Calculated properties

Within transition-state theory on rev-vdW-DF2//r2SCAN+rVV10, the reaction Co(CO)2* + H2 → CoH(CO)2* + H* (with that H on an atom that held the fragment) on amorphous SiO2 with 4.1 OH per nm² after the reaction O-H* + CoCp(CO)2 → O-Co(CO)2* + CpH (cell footprint 1.45 nm², gas pressure set to 10 Pa) (remark: not checked against measurements; a higher saddle may lie on the way; a lower path may exist; one patch of a glass that a learned potential made; other bonds change too; the precursor's own reaction is doubtful; the slab has a lower form; with estimated vibrations) is found to have a log k (base 10, k in s⁻¹) for the surface reaction from the adsorbed state at 250 °C of 4.2.
Within r2SCAN+rVV10, the reaction Ru(tmm)(CO)3 → Ru(tmm)(CO)2* + CO* (Ru(tmm)(CO)3 = tricarbonyl(trimethylenemethane)ruthenium) at a full inhibitor layer of (tert-butyl)(dimethylamino)dimethylsilane (bound by SiMe2(tBu)(NMe2) → SiC8H20N* + ½ H2; 1.9 per nm²), less one molecule per cell, on Ru(0001) (clean surface) (1.57 nm² periodic slab model) (remark: not checked against measurements; an unconfirmed saddle) is found to have a transition-state energy relative to the separated reactants of -3.72 eV and an inhibitor-induced shift in transition-state energy (inhibited minus uninhibited surface, each at its best site) of 0.21 eV.
Within transition-state theory on rev-vdW-DF2//r2SCAN+rVV10, the reaction aniline → NHPh* + H* (by N-H scission) on CoSi2(111) (bare, Si-Co-Si termination) (cell footprint 1.10 nm², gas pressure set to 10 Pa) (remark: this method missed its lab check on sticking probabilities; assumes that the H is carried off; with estimated vibrations) is found to have a base-10 logarithm of the per-site net rate in s⁻¹ at 150 °C, assuming no competing reactions of 2.1, a base-10 logarithm of the per-site net rate in s⁻¹ at 250 °C, assuming no competing reactions of 1.6, a base-10 logarithm of the per-site net rate in s⁻¹ at 350 °C, assuming no competing reactions of 1.3 and a base-10 logarithm of the per-site net rate in s⁻¹ at 450 °C, assuming no competing reactions of 1.1.
The reaction C2H5S* → C2H5* + S* at a full inhibitor layer of ethanethiol (bound by EtSH → C2H5S* + ½ H2; 6.1 per nm²) on bare W(110) (1.48 nm² cell) was studied in transition-state theory on optB88-vdW//r2SCAN+rVV10 (remark: r2SCAN+rVV10 missed its lab check on layers' densities and losses; other bonds change too; the loss may only thin the layer; the product can fall back, so it assumes a further step that takes 1 s; the products may lie far above their lowest places; with estimated vibrations), where its base-10 logarithm of the per-site net rate in s⁻¹ at 150 °C, assuming no competing reactions equals 3.0 and its base-10 logarithm of the per-site net rate in s⁻¹ at 250 °C, assuming no competing reactions equals 2.4.
The reaction C4H9S* + H2O → BuSH + OH* at a full inhibitor layer of butanethiol (bound by BuSH → C4H9S* + H*; 5.1 per nm²) on bare TiSi2(001) in the C54 phase (1.57 nm² periodic slab model) was studied in rev-vdW-DF2//r2SCAN+rVV10 (remark: r2SCAN+rVV10 missed its lab check on layers' densities and losses; a higher saddle may lie on the way; the slab has a lower form), where its activation energy from the adsorbed state equals 0.40 eV and its transition-state energy relative to the separated reactants equals 0.23 eV.
The reaction F* + Hf(MeCp)2Me(OMe) → OMe* + Hf(MeCp)2MeF (Hf(MeCp)2Me(OMe) = methoxo(methyl)bis(methylcyclopentadienyl)hafnium) on a-Al2O3 (F coverage: 7.2 nm⁻²) (cell footprint 2.22 nm², gas pressure set to 10 Pa) was studied in transition-state theory on optB88-vdW//r2SCAN+rVV10 (remark: r2SCAN+rVV10 missed its lab check on sticking probabilities; a higher saddle may lie on the way; one patch of a glass that a learned potential made; the slab has a lower form), where its base-10 logarithm of the per-site net rate in s⁻¹ at 150 °C, assuming no competing reactions equals -4.9, its base-10 logarithm of the per-site net rate in s⁻¹ at 250 °C, assuming no competing reactions equals -0.2, its base-10 logarithm of the per-site net rate in s⁻¹ at 350 °C, assuming no competing reactions equals 2.0 and its base-10 logarithm of the per-site net rate in s⁻¹ at 450 °C, assuming no competing reactions equals 2.2.
Within optB88-vdW//r2SCAN+rVV10, the reaction [C2H5S2]* + MoCl5 → Cl* + [C2H5S2]MoCl4* at a full inhibitor layer of 1,2-ethanedithiol (bound by ethanedithiol → C2H5S2* + ½ H2; 3.4 per nm²) on clean TiN(100) (1.78 nm² periodic slab model) (remark: not checked against measurements; the reference layer relaxed to a lower form) is found to have a transition-state energy relative to the separated reactants of -0.98 eV and an energy of the adsorbed products relative to the separated reactants of -1.67 eV.
The reaction Ru(EtCp)2 → Ru(EtCp)* + EtCp* (Ru(EtCp)2 = bis(ethylcyclopentadienyl)ruthenium) on Cu(100) (clean surface) (1.01 nm² periodic slab model) was studied in rev-vdW-DF2//r2SCAN+rVV10 (remark: r2SCAN+rVV10 missed its lab check on barriers; crowded by its periodic images), where its activation energy from the adsorbed state equals 1.91 eV.
Within transition-state theory on rev-vdW-DF2//r2SCAN+rVV10, bis(ethylcyclopentadienyl)ruthenium adsorbed on hydroxylated (0001) surface of wurtzite ZnO with 5.6 bridging OH groups per nm² (cell footprint 1.08 nm², gas pressure set to 10 Pa) (remark: not checked against measurements; the polar slab has an unscreened field) is found to have a log₁₀ of the equilibrium fractional surface coverage of the undissociated molecule at 250 °C, reactions excluded of -6.3.
Within transition-state theory on r2SCAN+rVV10, the reaction Si3H8 → SiH2(SiH3)* + SiH3* on clean Ge(100)-p(2×2) with buckled dimers (cell footprint 1.28 nm², gas pressure set to 10 Pa) (remark: this method missed its lab check on sticking probabilities; a lower path may exist; with estimated vibrations) is found to have a base-10 logarithm of the per-site net rate in s⁻¹ at 150 °C, assuming no competing reactions of -3.3, a base-10 logarithm of the per-site net rate in s⁻¹ at 250 °C, assuming no competing reactions of -2.9, a base-10 logarithm of the per-site net rate in s⁻¹ at 350 °C, assuming no competing reactions of -2.5 and a base-10 logarithm of the per-site net rate in s⁻¹ at 450 °C, assuming no competing reactions of -2.3.
The reaction Ru(EtCp)2 → C14H17Ru* + H* (by C-H scission; Ru(EtCp)2 = bis(ethylcyclopentadienyl)ruthenium) at a full inhibitor layer of butylphosphonic acid (bound by BuPO3H2 + OH* → PC4H10O3* + H2O; 3.4 per nm²) on amorphous MoO3, OH coverage 4.1 nm⁻² (native MoOx model) (1.46 nm² periodic slab model) was studied in r2SCAN+rVV10 (remark: not checked against measurements; a structure isn't fully relaxed; from a constrained structure, not a true saddle; one patch of a glass that a learned potential made), where its transition-state energy relative to the separated reactants equals 1.63 eV, its activation energy from the adsorbed state equals 2.40 eV and its inhibitor-induced shift in transition-state energy (inhibited minus uninhibited surface, each at its best site) equals 1.58 eV.
The reaction Mo(NMe2)3* + H2 → MoH(NMe2)2* + HNMe2 on Si(100)-(2×1), with one H on each dimer atom, carrying the product of Si-H* + Mo(NMe2)4 → Si-Mo(NMe2)3* + HNMe2 (1.18 nm² periodic slab model) was studied in r2SCAN+rVV10 (remark: the precursor's own reaction is doubtful), where its dTS(H–N) of the bond formed in the reaction equals 1.26 Å, its dTS(Mo–H) of the bond formed in the reaction equals 1.92 Å, its interatomic H–H distance at the TS for a bond that breaks equals 1.10 Å, its Mo–N separation at the saddle point for the bond that breaks equals 2.06 Å, its lower limit of the transition-state imaginary frequency equals 1174 cm^-1 and its ZPE correction to the transition-state energy, relative to the separated reactants equals 0.11 eV.
Within transition-state theory on rev-vdW-DF2//r2SCAN+rVV10, bis(ethylcyclopentadienyl)ruthenium adsorbed on a full inhibitor layer of aniline (bound by aniline → aniline*; 3.3 per nm²), less one molecule per cell, on a-HfO2 (F coverage: 6.7 nm⁻²) (1.19 nm² periodic slab model) (remark: not checked against measurements; one patch of a glass that a learned potential made; the slab has a lower form; with estimated vibrations) is found to have an Arrhenius E_des for intact molecular desorption at 250 °C of 0.86 eV, a log10 of the first-order rate constant for molecular desorption in s⁻¹ at 150 °C of 8.0, a log10 of the first-order rate constant for molecular desorption in s⁻¹ at 250 °C of 10.0 and a log10 of the first-order rate constant for molecular desorption in s⁻¹ at 350 °C of 11.3.
H2 adsorbed on amorphous WO3 with 4.1 OH per nm² (a model of tungsten's native oxide), carrying the product of O-H* + Ru(EtCp)(dmpd) → O-Ru(EtCp)* + Hdmpd (1.46 nm² periodic slab model) was studied in rev-vdW-DF2//r2SCAN+rVV10 (remark: not checked against measurements; one patch of a glass that a learned potential made; the precursor's own reaction is doubtful), where its molecular E_ads, negative for exothermic adsorption equals -0.36 eV.
The reaction [C2H5O]* + Ru(tmm)(CO)3 → [C2H5O]Ru(tmm)(CO)2* + CO (Ru(tmm)(CO)3 = tricarbonyl(trimethylenemethane)ruthenium) at a full inhibitor layer of ethanol (bound by EtOH + OH* → C2H5O* + H2O; 4.5 per nm²) on hydroxylated monoclinic ZrO2(-111) facet bearing 4.5 bridging OH groups per square nanometer (1.33 nm² periodic slab model) was studied in r2SCAN+rVV10 (remark: an unconfirmed saddle), where its interatomic distance between the reacting ruthenium and oxygen atoms at the transition state equals 3.62 Å and its interatomic distance between the reacting ruthenium and carbon atoms at the transition state equals 2.79 Å.
The reaction O-H* + Ru(cymene)(chd) → O-Ru(chd)(cymene·H)* (Ru(cymene)(chd) = (1,3-cyclohexadiene)(p-cymene)ruthenium) on amorphous Ta2O5 with 4.7 OH per nm² (1.27 nm² cell) was studied in HSE06-D3(BJ)//r2SCAN+rVV10 (remark: not checked against measurements; one patch of a glass that a learned potential made; the slab has a lower form), where its energy of the adsorbed products relative to the separated reactants equals -0.54 eV.